With r2SCAN, we obtain for orthorhombic intermetallic W3Zn2CdIn6 (No. 69) a lowest ω_opt(Γ) (< 0 if imaginary) of 54.34 cm⁻¹.

Calculations on tetragonal intermetallic CuAu2In (No. 123) with PET-OMat-S (machine-learned potential) yield a lowest ω_opt(Γ) (< 0 if imaginary) of 32.50 cm⁻¹.